Computed values

At the r2SCAN+rVV10 level, MgAl2Se4(0001) (R-3m) on a Pd3P2S8(0001) (P-3m1) substrate shows a separation work of 0.09 J m⁻², a shortest distance across the interface of 3.71 angstrom and an interfacial dipole of 0.04 eV.
At the r2SCAN+rVV10 with HSE06 band edges level, the InSe(0001) (P63/mmc)/InP(111)B (F-43m) heterojunction shows a valence band discontinuity ΔE_v (positive if higher in the film) of -0.91 eV and a conduction band discontinuity ΔE_c (positive if higher in the film) of -1.17 eV.
At the r2SCAN+rVV10 level, Pm-3m TmMg(100) on P63/m Nb3Se4(10-10) shows a separation work of 2.17 J m⁻², a shortest distance across the interface of 2.68 angstrom and a contact potential difference of -1.87 eV.
At the r2SCAN+rVV10 with HSE06 band edges level, a TaAs2(20-1) (C2/m) contact to PdSe(100) (P42/mbc) (remark: this method failed a lab check: a barrier's change between two metals on one substrate) shows a Φ_Bn of 0.19 eV and a Φ_Bp of 0.72 eV.
According to r2SCAN with HSE06 band edges, a Ni3Ge contact to diamond(100) (remark: this method failed its lab check) has a Φ_Bn of 4.50 eV and a Φ_Bp of 0.79 eV.
According to DFT (r2SCAN), a NiB contact to 6H-SiC(000-1) has an interface energy per unit area of 1.29 J m⁻².
At the r2SCAN+rVV10 with HSE06 band edges level, the CuInTe2(110) (I-42d)/AlSb(110) (F-43m) heterojunction shows a valence band discontinuity ΔE_v (positive if higher in the film) of 0.04 eV.
At the r2SCAN+rVV10 with HSE06 band edges level, 1L WSSe (Se side down) contacted by Cu(100) (remark: this method failed a lab check: a barrier's change between two contacts, against spectra) shows a Φ_Bn of 0.849 eV and a Φ_Bp of 1.081 eV.
According to HSE06 + SOC, the InP0.875As0.125–Zn0.125Mg0.875S0.75Te0.25 heterointerface (substrate: CdS0.9375Te0.0625(110)) (remark: this method failed a lab check: barrier for electrons) has a conduction band discontinuity ΔE_c (positive if higher in the second layer) of 0.807 eV.
At the hybrid DFT (HSE06) level, Sb in place of Si at the interface of C54-TiSi2(111) on Si(001) (1.12×10¹⁴ per cm²) (remark: an idealized interface; the same calculation in r2SCAN failed its lab check) shows an electron Schottky barrier height of 0.48 eV and a hole Schottky barrier height of 0.67 eV.
According to r2SCAN with hybrid band edges, a GaN channel with a Sc0.8La0.2O1.5 dielectric (remark: a learned potential made the glass) has a valence band discontinuity ΔE_v (positive if higher in the semiconductor) of 1.078 eV.
According to r2SCAN+rVV10, the interface between Sb(0001) and NaTaO3(120) (remark: this method failed a lab check: a work of adhesion's change between two substrates) has an ideal work of separation (W_sep) of 0.24 J m⁻² and a metal–substrate work of adhesion W_a (not exceeding 2σ_metal) of 0.24 J m⁻².
According to r2SCAN+rVV10, the interface between Rh(001) and Zr-terminated SrZrO3(010) has an equilibrium interface separation d_eq of 1.74 angstrom.
At the DFT (r2SCAN) level, a WZn electrode on Al2O3 (remark: a learned potential made the glass; this method failed a lab check: effective work function on HfO₂) shows an eWF of 4.038 eV.
At the DFT (r2SCAN) level, a crystalline Zr3TaN4 electrode on HfO2 (remark: a learned potential made the glass) shows a separated-electrode WF of 4.157 eV and a work of separation with slabs frozen at the interface geometry of 1.280 J m⁻².
According to r2SCAN+rVV10, NbN(100) (Fm-3m) on an YPO4(110) (I41/amd) substrate (remark: this method failed a lab check: work of separation) has a separation work of 0.97 J m⁻².